Computed values

When Sc on Al's site in wurtzite AlN (P63mc) (neutral) is calculated with HSE06 (partly with r²SCAN force constants) + T-matrix (remark: not checked against measurements), the frequency of the lowest phonon-scattering resonance, sharp or broad, determined from scattering phase shifts is 5.5 THz.
We ran LC-ωPBE-D3(BJ)/SMD//B3LYP-D4 on the HF-mediated scission of the Si–O bond of Si(CH2CH2CF3)(OH)2-OSiH3, a cluster model of a low-κ film or a silane monolayer, in water (3 extra explicit H2O, [etchant] = 1 M, associative alternative to the lowest pathway found) (remark: this method missed its lab check) and found that its Gibbs free energy of activation ΔG‡ at 25 °C for the greatest climb from the reactants or any previously reached minimum is 70.9 kJ mol⁻¹.